N12 run on Co2Ni3As2, (010) film, about 11 Å thick (on the ordered crystal's own axes), with Fe for the outermost Co finished: work function = 3.74 eV
r²SCAN run on ScZrGe4 (Amm2), (010) surface, 3.8 Å film (remark: doubtful) finished: work function = 4.61 eV
GGA-PBEsol run on TiTaMoCo(110) (F-43m), 6.5 Å film finished: work function = 4.61 eV
WC run on OsGa2(001) (Fddd), 4.3 Å film finished: work function = 4.71 eV
r²SCAN run on Ir3Zn2Ga (Cmmm), (010) surface, 19.1 Å film finished: work function = 5.03 eV
r²SCAN run on HfZrRuCo (F-43m), (110) surface, 9.0 Å film finished: work function = 4.13 eV
HSE06 run on Ta2MoO6(001) (P4_2/mnm), 17.0 Å film (remark: doubtful: the cell isn't fully relaxed) finished: work function = 3.55 eV
WC run on AuZn2Ga, (110) film, about 7 Å thick, with Hf for the outermost Au finished: work function = 3.52 eV
r²SCAN run on ZrNiGa(10-10) (P-62m), 5.9 Å film finished: work function = 3.78 eV
GGA-PBEsol run on CrPtNi3(010) (C2/m), 5.4 Å film finished: work function = 4.97 eV
HSE06 run on Sc4Pd2NiZn(11-20) (R-3m), 4.6 Å film finished: work function = 3.35 eV
r²SCAN run on AgCd(110) (Pm-3m), 7.0 Å film (remark: doubtful: the cells may differ in a second way, such as a distortion that only some of them made, so their differences needn't come from the stated change) finished: work function = 4.33 eV
HSE06 run on Ti6C2O(001) (P4_2/mnm), 13.7 Å film finished: work function = 3.19 eV
r²SCAN run on Fe3Si4(001) (C2/m), 8.9 Å film (remark: doubtful) finished: work function = 4.36 eV
vdW-DF run on Ni3GeSi(11-20) (P-6m2), 5.7 Å film finished: work function = 4.62 eV
MS-PBEl run on Ca2PtAu(010) (Amm2), 7.8 Å film finished: work function = 2.92 eV
r²SCAN run on Zr6CN2(10-10) (P-31m), 9.8 Å film finished: work function = 3.07 eV
rVV10+SOC run on CoNiZn2 (Fm-3m), (110) surface, 4.0 Å film finished: work function = 4.52 eV
GGA-PBEsol run on Nb4ZnSi(101) (P4/mcc), 5.9 Å film finished: work function = 4.13 eV
HSE06 run on SrRh2As2 (I4/mmm), (101) surface, 7.6 Å film finished: work function = 4.08 eV
r2SCAN+rVV10 run on Ni5Ge (C2/m), (100) surface, 7.4 Å film finished: work function = 4.46 eV
GGA-PBEsol run on AgCuAl(001) (P2_1/m), 8.2 Å film finished: work function = 4.05 eV
TM run on YbZnPb, (10-10) film, about 8 Å thick, with Hg for the outermost Zn finished: work function = 4.37 eV
HSE06 run on Ta3Al, (010) film, about 10 Å thick (on the ordered crystal's own axes), with Si for the outermost Al finished: work function = 4.29 eV
HSE06 run on Au2AgZn(110) (P4/mmm), 4.2 Å film finished: work function = 4.47 eV
optB88-vdW run on Zr5TiZn4 (P4/mmm), (110) surface, 4.6 Å film finished: work function = 4.07 eV
HSEsol run on CrPd4 (I4/m), (001) surface, 7.7 Å film (remark: not the ground state) finished: work function = 4.88 eV
HISS run on Sc5Bi(010) (Cmmm), 7.0 Å film finished: work function = 3.83 eV
r²SCAN run on Sc2SbBi(100) (Pbcm), 8.3 Å film (remark: doubtful) finished: work function = 4.36 eV
r2SCAN+SOC run on MgAg3(0001) (P6_3/mmc), 7.1 Å film finished: work function = 4.25 eV
r2SCAN+rVV10 run on Mo4Cr(110) (I4/m), 14.6 Å film finished: work function = 4.07 eV
r2SCAN+SOC run on half-Heusler YbPdBi(110), 11.7 Å film (remark: doubtful) finished: work function = 3.90 eV